DFT (r2SCAN) gives the (203) NiPd3 surface [No. 129] a WF of 4.78 eV.
DFT (r2SCAN) predicts that the (011) Ga6La surface [No. 63] has a WF of 4.01 eV.
DFT (r2SCAN) predicts that the (10-12) La2Pb3Sr3 surface [No. 193] has a WF of 3.21 eV.
DFT (r2SCAN) predicts that the (001) BaInN2Sc3 surface [No. 129] has a WF of 1.44 eV.
DFT (r2SCAN) gives the (011) GeIr2Sb surface [No. 11] a WF of 4.77 eV.
DFT (r2SCAN) gives the (112) surface of FeGe2 [I4/mcm] a WF of 4.33 eV.
DFT (r2SCAN) gives the (001) IrZr surface [No. 51] a WF of 4.30 eV.
DFT (r2SCAN) predicts that the (12-32) Al3CuTi2 surface [No. 166] has a WF of 4.13 eV.
DFT (r2SCAN) gives the (11-28) surface of ThGe [P63/mmc] a WF of 3.10 eV.
r2SCAN+rVV10 predicts that the (101) NiTe3 surface [No. 58] (spin-unpolarized) has a WF of 4.86 eV.
DFT (r2SCAN) gives the (010) RhSe5Y6 surface [No. 12] a WF of 2.77 eV.
DFT (r2SCAN) gives the (001) LaO3Os surface [No. 62] a WF of 3.84 eV.
DFT (r2SCAN) gives the (30-32) hexagonal CoNiP surface (spin-unpolarized) a WF of 4.66 eV.
r2SCAN+rVV10 gives the (001) GeRhRuTe3 surface [No. 4] a WF of 4.48 eV.
DFT (PBEsol) gives the (210) AuLa2 surface [No. 62] a WF of 3.02 eV.
r2SCAN+rVV10 predicts that the (10-3) HfTe3 surface [No. 11] has a WF of 4.93 eV.